Computed values

Compound & System & Functional & Remark & E_seg relative to a substitutional site in bulk Al (negative if bound) [eV] \\
\hline
Ti at the Σ19 (331)[1-10] symmetric tilt grain boundary in fcc Al & substituting for Al 3.9 Å from the boundary plane, one solute atom per 0.87 nm² & r2SCAN & this method missed its lab check; may depend on the cell's size & 0.19 \\